Simulation summary

formula & space group & theory & result \\
\hline
Cs$_2$AgYF$_6$ & Fm-3m & r2SCAN meta-GGA & average Bader volume of Cs 34.3 Å^3; average Bader volume of Ag 19.2 Å^3; average Bader volume of Y 12.0 Å^3; average Bader volume of F 16.0 Å^3 \\
RbTlPbF$_4$ & I4mm & r2SCAN meta-GGA & average Bader volume of Rb 24.7 Å^3; average Bader volume of Tl 30.6 Å^3; average Bader volume of Pb 23.6 Å^3; average Bader volume of F 16.2 Å^3 \\
Mo$_2$Co$_{21}$B$_6$ & Fm-3m & r2SCAN meta-GGA & average Bader volume of Mo 13.2 Å^3; average Bader volume of Co 10.1 Å^3; average Bader volume of B 7.3 Å^3 \\
Ca$_5$PbCl$_{12}$ & C2/m & r²SCAN+rVV10 & average Bader volume of Ca 13.3 Å^3; average Bader volume of Pb 23.9 Å^3; average Bader volume of Cl 33.9 Å^3 \\
CaNi2Rh3 & P6/mmm & r2SCAN meta-GGA & average Bader volume of Ca 12.7 Å^3; average Bader volume of Ni 12.7 Å^3; average Bader volume of Rh 18.2 Å^3 \\
C10H13BrN2O4 & P21 & r²SCAN+rVV10 & average Bader volume of C 9.3 Å^3; average Bader volume of H 5.5 Å^3; average Bader volume of O 16.7 Å^3; average Bader volume of N 9.8 Å^3; average Bader volume of Br 40.4 Å^3 \\
AgCu$_5$S$_4$ & Pmmn & r2SCAN meta-GGA & average Bader volume of Ag 19.6 Å^3; average Bader volume of Cu 13.7 Å^3; average Bader volume of S 21.9 Å^3 \\
Rb$_2$LiRhF$_6$ & Fm-3m & r2SCAN meta-GGA & average Bader volume of Rb 21.6 Å^3; average Bader volume of Li 3.3 Å^3; average Bader volume of Rh 11.6 Å^3; average Bader volume of F 13.4 Å^3 \\
La4CrGa12 & Im-3m & r2SCAN meta-GGA & average Bader volume of La 22.1 Å^3; average Bader volume of Cr 17.0 Å^3; average Bader volume of Ga 21.1 Å^3 \\
C4H4BaO6 & P21/c & r²SCAN+rVV10 & average Bader volume of Ba 23.5 Å^3; average Bader volume of H 3.6 Å^3; average Bader volume of C 5.3 Å^3; average Bader volume of O 15.0 Å^3 \\
Co2HTeO6 & P1 & r²SCAN+U & average Bader volume of Co 9.2 Å^3; average Bader volume of H 2.1 Å^3; average Bader volume of Te 8.7 Å^3; average Bader volume of O 12.9 Å^3 \\
CsRbWSe$_4$ & P2$_1$/m & r²SCAN+rVV10 & average Bader volume of Cs 38.4 Å^3; average Bader volume of Rb 27.8 Å^3; average Bader volume of W 17.2 Å^3; average Bader volume of Se 39.8 Å^3 \\